Simulation summary

[r2SCAN+rVV10] Cd13Sb10 [P1]: net magnetic moment μ = 0.0 Bohr magnetons per atom
[r2SCAN meta-GGA] AgCuF3 [Imma]: net magnetic moment μ = 0.2 Bohr magnetons per atom
[r2SCAN meta-GGA] Th(SO4)(SeO3) [Pmn21]: net magnetic moment μ = 0.0 Bohr magnetons per atom
[r2SCAN meta-GGA] Rb5Te2Br [R3m]: net magnetic moment μ = 0.0 Bohr magnetons per atom
[r2SCAN+rVV10] RbAgBr3Cl [C2]: net magnetic moment μ = 0.0 Bohr magnetons per atom
[DFT (PBE)] Hf3Ir2 [P4/mbm]: net magnetic moment μ = 0.0 Bohr magnetons per atom
[DFT (PBE)] TlAgV2O6 [C2/c]: net magnetic moment μ = 0.0 Bohr magnetons per atom
[r2SCAN meta-GGA] WMoNi2Si2 [Cmc21]: net magnetic moment μ = 0.0 Bohr magnetons per atom
[r2SCAN+U] Zn3FeScO6 [R3m]: net magnetic moment μ = 0.0 Bohr magnetons per atom
[r2SCAN+U] KNd2NiO5 [Immm] (remark: 4f moments left out): net magnetic moment μ = 0.1 Bohr magnetons per atom
[DFT (PBE)] Na3Sr2Ir3O12 [P-62m]: net magnetic moment μ = 0.1 Bohr magnetons per atom
[r2SCAN+rVV10] CaAgSb [Pnma]: net magnetic moment μ = 0.0 Bohr magnetons per atom
[r2SCAN+rVV10] RuC3O3Cl2 [C2/m]: net magnetic moment μ = 0.0 Bohr magnetons per atom
[r2SCAN+U] Li4CoMn3O8 [C2/m] (remark: the magnetic order is undecided): net magnetic moment μ = 0.5 Bohr magnetons per atom
[DFT (PBE)] V2CP MAX phase: net magnetic moment μ = 0.0 Bohr magnetons per atom
[r2SCAN meta-GGA] Ac2CoReO6 [P21/c]: net magnetic moment μ = 0.0 Bohr magnetons per atom
[r2SCAN meta-GGA] LuBi(BO3)2 [P21/m]: net magnetic moment μ = 0.0 Bohr magnetons per atom
[r2SCAN meta-GGA] Pb2MnHfO6 [R3]: net magnetic moment μ = 0.0 Bohr magnetons per atom
[r2SCAN meta-GGA] Cs2CuO2 [Immm]: net magnetic moment μ = 0.0 Bohr magnetons per atom
[HSE06+D3] NaPb2IF4 [P4mm]: net magnetic moment μ = 0.0 Bohr magnetons per atom
[rev-vdW-DF2] GeBrCl [Cmc21]: net magnetic moment μ = 0.0 Bohr magnetons per atom
[r2SCAN+rVV10] LuAsO3 [R-3]: net magnetic moment μ = 0.0 Bohr magnetons per atom
[r2SCAN meta-GGA] Ni5Ga3Ge2 [Cmcm]: net magnetic moment μ = 0.0 Bohr magnetons per atom
[DFT (PBE)] NaAlI4 [P-42c]: net magnetic moment μ = 0.0 Bohr magnetons per atom
[r2SCAN+rVV10] CuZn2AlSe4 [I-4]: net magnetic moment μ = 0.0 Bohr magnetons per atom
[r2SCAN meta-GGA] tin disulfide [P42/mnm]: net magnetic moment μ = 0.0 Bohr magnetons per atom
[HSE06 hybrid DFT] LiLa2FeO6 [R-3]: net magnetic moment μ = 0.0 Bohr magnetons per atom
[DFT (PBEsol)] CdPbBi2 [P-6m2]: net magnetic moment μ = 0.0 Bohr magnetons per atom
[optB86b-vdW] Nb2Se3S [P3m1]: net magnetic moment μ = 0.0 Bohr magnetons per atom
[r2SCAN+rVV10] CuTh2Te6 [Pm]: net magnetic moment μ = 0.0 Bohr magnetons per atom
[r2SCAN meta-GGA] BaAg2TiSe4 [P2]: net magnetic moment μ = 0.0 Bohr magnetons per atom
[DFT (PBE)] KNdTe4 [P4/nbm] (remark: 4f moments left out): net magnetic moment μ = 0.0 Bohr magnetons per atom